Simulation summary

orthorhombic Sr3Hf2TiPt6 in #65; PET-OMat-S (machine-learned potential); polycrystalline shear wave velocity 1.669 km s⁻¹; θ_D from elastic constants 201.2 K
InAl2P2Sb in I-4m2; DFT (PBEsol); polycrystalline shear wave velocity 2.979 km s⁻¹; θ_D from elastic constants 339.1 K
orthorhombic As2S5 in #43; DFT (PBEsol); polycrystalline shear wave velocity 1.512 km s⁻¹; θ_D from elastic constants 165.2 K
monoclinic Y3Tl3S3TeSe2 in #8; DFT (PBEsol); polycrystalline shear wave velocity 1.960 km s⁻¹; θ_D from elastic constants 215.6 K
orthorhombic Ba2CaS3 in #71; DFT (PBEsol); polycrystalline shear wave velocity 2.676 km s⁻¹; θ_D from elastic constants 289.4 K
monoclinic Au2CrInO4 in #12; DFT (r2SCAN) (remark: not the ground state); polycrystalline shear wave velocity 2.180 km s⁻¹; θ_D from elastic constants 308.4 K
orthorhombic NbRuIrMo in #47; hybrid DFT (HSE06); polycrystalline shear wave velocity 2.928 km s⁻¹; θ_D from elastic constants 396.6 K
Li2BaSnTe2Se2 in Fmm2; DFT (PBEsol); polycrystalline shear wave velocity 1.687 km s⁻¹; θ_D from elastic constants 182.3 K
orthorhombic ordered PbGe1.5Si1.5 in #38; DFT (PBEsol); polycrystalline shear wave velocity 2.425 km s⁻¹; θ_D from elastic constants 272.2 K
tetragonal ordered Hf0.75Zr0.25VGe in #107; PET-OMat-S (machine-learned potential); polycrystalline shear wave velocity 2.498 km s⁻¹; θ_D from elastic constants 326.1 K
MgHg2S3 in Cc; DFT (PBEsol); polycrystalline shear wave velocity 1.659 km s⁻¹; θ_D from elastic constants 192.2 K
orthorhombic CsK3Cu3Ag in #25; PET-OMAD-S (machine-learned potential); polycrystalline shear wave velocity 1.274 km s⁻¹; θ_D from elastic constants 131.7 K
Na2HgBr2I2 in P1; DFT (PBEsol); polycrystalline shear wave velocity 0.608 km s⁻¹; θ_D from elastic constants 60.65 K
triclinic ordered Cd0.25Hg0.25Zn0.5Se0.75Te0.25 in #1; Stillinger-Weber (force field); polycrystalline shear wave velocity 2.069 km s⁻¹; θ_D from elastic constants 230.4 K
FrGaS2 in C2/c; DFT (PBEsol); polycrystalline shear wave velocity 1.275 km s⁻¹; θ_D from elastic constants 134.5 K
orthorhombic ordered Zr0.75Ti1.25N in #44; PET-OMat-S (machine-learned potential); polycrystalline shear wave velocity 3.541 km s⁻¹; θ_D from elastic constants 492.0 K